First-principles data

Compound	Case	Theory	Surface energy [J/m^2]	experiment
zinc blende GaAs(110) surface	10.1-Å-thick slab	PBE+D3(BJ)	0.83	surface energy = 0.86 J/m² (zinc-blende, (110) face)